Ni3Pd in #225 (at 2.5 GPa) was studied in DFT (PBE), where its near-Fermi-level density of states (DOS, window half-width ≈ 0.2 eV) equals 1.538 states/eV per atom, its average band velocity magnitude at EF equals 2.449 10⁵ m/s, its spin polarization P close to the Fermi level equals -64.60 % and its highest spin magnetic moment among all atomic sites equals 0.650 μ_B.
Cr2OSe in #115 (spin-restricted) was studied in LDA+U, where its near-Fermi-level density of states (DOS, window half-width ≈ 0.4 eV) equals 0.653 states/eV per atom.
ZrSSe in #160 was studied in PBE+D3(BJ) (remark: doubtful), where its near-Fermi-level density of states (DOS, window half-width ≈ 0.2 eV) equals 0.153 states/eV per atom.
Within PBE0@PBE, a sheet of HfSn3Se6S2 (+0.75% biaxial strain in its plane) is found to have a theoretical band-gap energy of 1.66 eV.